Task: estimate the r2SCAN+rVV10 result for Bi4Pd3CoSc4 [No. 215].
Answer: theoretical density 8.91 g/cm³, energy relative to competing phases 46 meV per atom, cohesive energy 4.56 eV per atom and Fermi-level density of states 0.41 per eV per atom

Task: estimate the r²SCAN result for the (001) surface of BaAcTiS4 [P4/nmm].
Answer: E_surf 0.26 J m⁻²

Q: What does r²SCAN give for the AlTiMn2 (1 1 0) surface [No. 225]?
A: The work function φ is 4.28 eV.

Q: What does HSE06 give for MgZrB2O6 [No. 148]?
A: The calculated smallest direct gap is 6.17 eV.

Q: What does r2SCAN+rVV10 give for the TiGeSb2S6 (20-21) surface [No. 182] (remark: perhaps lowered by a distortion)?
A: The E_surf is 0.23 J m⁻².

Task: estimate the r2SCAN+U result for MnGeO2(BO3) [P21/c].
Answer: calculated smallest direct gap 1.05 eV

Q: What does derived from the RPA on formation and cohesion (on r2SCAN's orbitals) give for Ca4ScAsS4 [I4/mmm]?
A: The RPA heat of formation per unit mass is 5.211 kJ/g.

Q: What does r2SCAN+rVV10 give for TaO2(NO3) [I4/m]?
A: The theoretical density is 4.31 g/cm³ and the cohesive energy is 5.55 eV per atom.

Task: estimate the r2SCAN+rVV10 result for CoMgTe3 [No. 4].
Answer: theoretical density 5.92 g/cm³, energy relative to competing phases 49 meV per atom, cohesive energy 3.34 eV per atom and Fermi-level density of states 0.19 per eV per atom

Q: What does r²SCAN give for Sc2RhO5 [Pmn21] (remark: the magnetic order is undecided)?
A: The maximum local magnetic moment is 0.43 μB, the volume magnetization μ0M is 0.02 T, the Fermi-level spin polarization magnitude is 13 % and the energy gain of the FM state over the most stable alternative spin configuration is -1 meV per magnetic atom.

Q: What does r2SCAN+rVV10 give for BiMg3As2P [No. 156]?
A: The ΔEf is -0.40 eV per atom.

Q: What does r2SCAN+rVV10 give for RuHgCu2Se4 [No. 29]?
A: The net magnetization is 0.00 μ_B/atom.

Task: estimate the r²SCAN result for VCdCaO3Te [No. 4].
Answer: V/N 20.5 Å³ per atom

Task: estimate the r2SCAN+U result for titanium monoxide [No. 221].
Answer: maximum local magnetic moment 0.59 μB, volume magnetization μ0M 0.10 T, Fermi-level spin polarization magnitude 1 % and energy gain of the FM state over the most stable alternative spin configuration -5 meV per magnetic atom

Task: estimate the r²SCAN result for the (021) surface of LiV7As8 [C2/m].
Answer: E_surf 1.27 J m⁻²

Q: What does r²SCAN give for Fe6NbTi3Sb4 [No. 35]?
A: The calculated band gap Eg is 0.00 eV.

Q: What does r²SCAN give for the FeMoSi (1 1 2) surface [No. 62]?
A: The E_surf is 2.20 J m⁻².

Task: estimate the r2SCAN+U result for Fe4Mo3O14 [P42/mcm].
Answer: ΔEf -1.77 eV per atom

Q: What does r2SCAN+rVV10 give for indium(I) sulfide [No. 194]?
A: The modulus of rigidity (G) is 16 GPa and the E is 42 GPa.

Task: estimate the r2SCAN+rVV10 result for GaBiO3 [No. 36].
Answer: V/N 12.8 Å³ per atom

Q: What does r²SCAN give for InMg3N3 [No. 194]?
A: The theoretical density is 4.38 g/cm³, the energy relative to competing phases is 92 meV per atom and the cohesive energy is 3.72 eV per atom.

Q: What does r²SCAN give for GaIr4Fe3 [No. 123]?
A: The theoretical density is 15.44 g/cm³, the energy relative to competing phases is 6 meV per atom, the cohesive energy is 5.94 eV per atom and the Fermi-level density of states is 0.26 per eV per atom.

Q: What does r2SCAN+U give for Ta4ScFe4Y15O40 [No. 6]?
A: The theoretical density is 5.92 g/cm³.

Task: estimate the r²SCAN result for Sc2Ag3AcO6 [No. 193].
Answer: theoretical density 6.37 g/cm³, energy relative to competing phases 87 meV per atom and cohesive energy 5.47 eV per atom